Computed values

monoclinic HfO2 (space group P21/c), Sn on Hf's site, net spin 1 μB at charge -1 and 0 μB at charge -2 by r²SCAN (remark: one charge is never the lowest (negative U); such barriers missed their lab check, and real ones can be far lower) => Eb,n (classical, CC diagram, q = -1 before capture) 0.00 eV, electron capture barrier from Marcus theory (initial charge state -1) 0.00 eV
β-trisilicon tetranitride (space group No. 176), Hg_Si defect, net spin 2 μB at charge 0 and 1 μB at charge -1 by DD-r2SCAN (remark: from an extrapolated curve; such barriers missed their lab check, and real ones can be far lower) => classical h⁺ capture barrier (CCD curve crossing, q_initial = -1) 0.35 eV
indium gallium zinc oxide (InGaZnO4) (space group No. 10), Al_Zn–V_O pair, with its cations ordered, on the O site with 2 Ga + 2 Zn neighbours at a mean 2.03 Å, net spin 1 μB at charge +2 and 0 μB at charge +1, in a metastable form at charge +2 by HISS (remark: one charge is never the lowest (negative U); the pair isn't bound at some charges; such barriers missed their lab check, and real ones can be far lower) => Eb,n (classical, CC diagram, q = +2 before capture) 0.06 eV, electron capture barrier from Marcus theory (initial charge state +2) 0.03 eV, classical h⁺ capture barrier (CCD curve crossing, q_initial = +1) 0.13 eV, Marcus barrier for valence-band hole capture by the +1 charge state 0.14 eV
diamond cubic elemental silicon (space group No. 227), Ga_Si–V_Si pair, net spin 1 μB at charge 0 and 2 μB at charge -1 by HSE (remark: the spin is unsure; such barriers missed their lab check, and real ones can be far lower) => Eb,n (classical, CC diagram, q = 0 before capture) 0.07 eV, electron capture barrier from Marcus theory (initial charge state 0) 0.12 eV, Marcus barrier for valence-band hole capture by the -1 charge state 0.28 eV